crystal, space group, method, heat of formation [eV atom⁻¹], measured
O5 Ta2, Cmmm, optB86b-vdW, -3.02, "O5 Ta2 (phase not stated): formation enthalpy -486 kcal/mol, or -3.011 eV/atom (298 K)"
Hg1 Pt1 Ti1, P4/nmm, r²SCAN+SOC, -0.53, -
P1 Ru1 Sc2, Amm2, r²SCAN, -1.03, -
C1 Hf2 P1, P6_3/mmc, r²SCAN-L, -1.22, -